Simulation summary

crystal; space group; system; method; remark; E_form [eV]
HfSnS4; #74; neutral V_S defect (next to 1 Hf and 2 Sn), 24-atom cell, chemical potentials of the pure elements; RPBE; doubtful: it includes the strain energy of another functional's geometry; 0.90
Pt2Ge; P31m; neutral Ge vacancy (site 1 of 2), 27-atom cell, Ge-rich; r²SCAN; doubtful: it includes the strain energy of another functional's geometry; 2.15